## Hf$_{3}$VRh$_{4}$ in I4/mmm, with the lattice vectors of Nb$_{3}$VRh$_{4}$
PBEsol results
remark: doubtful
maximum local spin moment: 0.696 μB